compound & system & method & remark & HfF center-of-mass kinetic energy along the surface normal at 137.63 fs [eV] & HfF center-of-mass kinetic energy along the surface normal at 170.62 fs [eV] & HfF center-of-mass kinetic energy along the surface normal at 200.13 fs [eV] & HfF center-of-mass kinetic energy along the surface normal at 228.26 fs [eV] & HfF center-of-mass kinetic energy along the surface normal at 258.12 fs [eV] \\
\hline
amorphous HfO2 with 6.7 OH per nm², then modified (OH replaced by F: 0.8 per nm²) & recoil ejection of HfF from the surface, individual trajectory after a 15.4 eV surface-normal kick toward the vacuum on HfF as a whole, linked to the slab by 6 Hf–O bonds, its Hf located 1.67 Å below the uppermost atom, 1.19 nm² cell at 0 K & r2SCAN molecular dynamics & may be off, as the trajectory didn't conserve energy well; the fragment may still share charge with the slab where its flight was stopped; a learned potential made the glass & 2.62 & 2.36 & 3.61 & 2.93 & 2.62 \\